{"compound": "1T-Gd2CCl2", "space_group": "P-3m1", "system": "300 K", "method": "r2SCAN+rVV10", "frequency below which phonons contribute 50% of κ_L in 100 nm grains [cm⁻¹]": 69, "frequency below which phonons contribute 90% of κ_L in 100 nm grains [cm⁻¹]": 178}
{"compound": "GaScBa2S5", "space_group": "Cmc21", "system": "600 K", "method": "r2SCAN+rVV10", "frequency below which phonons contribute 50% of κ_L in 100 nm grains [cm⁻¹]": 52, "frequency below which phonons contribute 90% of κ_L in 100 nm grains [cm⁻¹]": 161}
{"compound": "orthorhombic perovskite neodymium scandate", "system": "600 K", "method": "r²SCAN", "frequency below which phonons contribute 50% of κ_L in 100 nm grains [cm⁻¹]": 69, "frequency below which phonons contribute 90% of κ_L in 100 nm grains [cm⁻¹]": 300}
{"compound": "Ruddlesden-Popper Al2Sm2SrO7", "system": "300 K", "method": "r²SCAN", "frequency below which phonons contribute 50% of κ_L in 100 nm grains [cm⁻¹]": 138, "frequency below which phonons contribute 90% of κ_L in 100 nm grains [cm⁻¹]": 481}